DFT results

crystal	symmetry	case	functional	remark	lowest resonant phonon-scattering frequency (sharp or broad, from the scattering phase shifts) [THz]
4H-silicon carbide	-	Sc_Si, 4H, Si(k) site, q = -1	PBEsol (partly with r2SCAN force constants) + T-matrix	not checked against measurements; the defect's scattering is probably a little low; a charged defect's resonance can depend on the cell's size; from a small supercell, whose images affect the defect strongly	5.2
zinc oxide	-	vacant Zn lattice site, in the q = -2 charge state	HSE06 (partly with r2SCAN force constants) + T-matrix	not checked against measurements; the defect's scattering is probably a little low; a charged defect's resonance can depend on the cell's size; a lower structure may have been missed; this charge state may not be the stable one; rough, as an atom is too loosely held to be harmonic	1.7
C	Fd-3m	Nb on C's site, charge +1, Nb relaxed off the site	r2SCAN + T-matrix	not checked against measurements	7.0
zinc-blende boron nitride	-	Asᵢ, in the q = -1 charge state	PBEsol (partly with r2SCAN force constants) + T-matrix	not checked against measurements; the defect's scattering is probably a little low; a charged defect's resonance can depend on the cell's size; from a small supercell, whose images affect the defect strongly	7.6